Task: estimate the ωB97X-D3(BJ) result for the gas-phase protolysis TaH3Cp2 + HI → TaH2Cp2I + H2.
Answer: R_Ta–H (reacting bond in reactant 1) 1.77 Å, Mayer bond order of the first reactant's reacting tantalum–hydrogen bond 0.92, q(Ta) (Hirshfeld, reactant 1) 0.25 e, r(H-I) for the reacting bond of reactant 2 1.61 Å and Mayer bond order (MBO) of the reactive H–I bond in the second reactant 0.99